| Crystal | Case | Theory | Remark | Formation plus migration energy for long-range diffusion, from the lowest-energy site, charge state +1 [eV] |
|---|---|---|---|---|
| H_i in a-In-Hf-O (In:Hf = 5:1) | 155-atom cell, configuration 4, Fermi energy at the conduction band edge, ½H2 reference | r2SCAN meta-GGA | a learned potential made the glass; the activation energy is too high, to judge by measurements on In-Ga-Zn oxides | 0.06 |